Calculations on a (0 0 1) slab of MgSnP₂ (#122) with DFT (r2SCAN) yield a surface formation energy of 0.86 J/m2.
Calculations on a (0001) slab of ordered Hf₀.₅Zr₁.₅N (#164) with DFT (r2SCAN) yield a surface formation energy of 2.01 J/m2.